Simulation summary

GeO₄Rh (Cmmm), -1% uniaxial strain along [010]
functional: vdW-DF3-opt1
DOS within ~0.2 eV of EF: 0.473 states/eV per atom
E(ε) − E(0): 1.604 meV/atom
axial stress under uniaxial loading (tensile positive): -5.413 GPa

HfK₂MgTe₄ (I-42m)
functional: r2SCAN
conduction-band effective mass: 1.03 m0